{"compound": "TiIrPt2", "space_group": "P4/mmm, #123", "system": "Au incorporated on the Pt sublattice, substituted fraction x = 1/16", "method": "PET-OMat-S (machine-learned potential)", "substitution energy [eV]": 1.1}
{"compound": "RhIn2", "space_group": "I4/mcm, #140", "system": "neutral antisite In on the Rh sublattice, 24-atom supercell", "method": "HSE06 hybrid DFT", "density of states within about 0.4 eV of the Fermi level [states/eV per atom]": 0.374}
{"compound": "HgP2", "space_group": "P-3m1, #164", "system": "neutral antisite P on the Hg sublattice, in the phosphorus-rich limit, using a cell of 27 atoms", "method": "rVV10", "formation energy [eV]": 1.5}
{"compound": "SrAsH", "space_group": "R3m", "system": "neutral H vacancy, 48-atom cell, from the pure elements", "method": "AM05", "remark": "doubtful: it includes the strain energy of another functional's geometry", "formation energy [eV]": 0.6}
{"compound": "In5Ga2AsSb6", "space_group": "Cm", "system": "neutral Ga vacancy (next to 1 As and 3 Sb), 42-atom cell, from the pure elements", "method": "DFT (PBEsol)", "remark": "doubtful", "formation energy [eV]": 2.4}
{"compound": "TiSe2", "space_group": "Fd-3m", "system": "(001) surface, 10.0 Å film", "method": "r2SCAN meta-GGA", "surface energy [J/m2]": 0.4}
{"compound": "MgIrZn", "system": "film with its surfaces parallel to the (110) planes, thickness ≈ 9 Å, Al substituted for the outermost Mg", "method": "HISS+SOC", "calculated band gap [eV]": 0.0}
{"compound": "Sr2Au5Al5", "space_group": "Pmmm, #47", "system": "Ag incorporated on the Au sublattice (next to 6 Al), substituted fraction x = 1/10", "method": "DFT (PBEsol)", "density of states within about 0.4 eV of the Fermi level [states/eV per atom]": 0.374}
{"compound": "CdAt2", "space_group": "R-3m", "system": "sheet, 1 layer", "method": "r2SCAN+rVV10", "mean electron effective mass [m_e]": 0.40}
{"compound": "Ni3InSnS2", "space_group": "R-3m, #166", "system": "neutral In vacancy defect, 28-atom supercell", "method": "OFR2", "density of states within about 0.4 eV of the Fermi level [states/eV per atom]": 0.474}
{"compound": "Ti3Nb2C4", "space_group": "C2/m", "system": "N substituting for C (next to 1 Nb and 5 Ti), 1 in 12", "method": "HISS", "density of states within about 0.4 eV of the Fermi level [states/eV per atom]": 0.274}
{"compound": "Rb2Cd2SSe2", "space_group": "C2/m", "method": "r2SCAN+D3(BJ)-ATM", "formation energy [eV/atom]": -1.1}
{"compound": "CrIr2", "space_group": "Cmcm, #63", "system": "(001)-oriented surface, thickness t = 10.6 Å", "method": "r2SCAN+rVV10", "density of states within about 0.2 eV of the Fermi level [states/eV per atom]": 1.012}
{"compound": "LaCr4Cu3O12", "space_group": "Im-3, #204", "system": "B incorporated on the O sublattice, substituted fraction x = 1/24", "method": "r2SCAN meta-GGA", "remark": "doubtful", "density of states within about 0.4 eV of the Fermi level [states/eV per atom]": 0.331, "spin polarisation near the Fermi level [%]": 76.49, "net spin moment of the cell [μB]": 19, "largest spin moment on one atom [μB]": 2.295}
{"compound": "Hf2Mo3Si", "space_group": "P63/mmc, #194", "method": "r2SCAN meta-GGA", "lattice constant a [Å]": 5.260, "lattice constant c [Å]": 8.597}
{"compound": "C54 TiGe2", "system": "(001)-oriented surface, thickness t = 4.4 Å", "method": "DFT (PBEsol)", "density of states within about 0.2 eV of the Fermi level [states/eV per atom]": 0.750}